LiTi2B2H2 in R-3m, wavelength: 633, thickness: 10 by GGA-PBEsol → chroma C* 7, share of sunlight that a flat surface absorbs 49 %, transmittance of daylight through a film 10 nm thick 38 %, width of the hyperbolic range of photon energy 0.00 eV, contrast of the reflectance between polarisations at 633 nm 1 points
Sr2GeC3H2 in R-3m by r²SCAN → resistivity at 300 K of a square wire 8 nm wide in r2SCAN 46.3 μΩ cm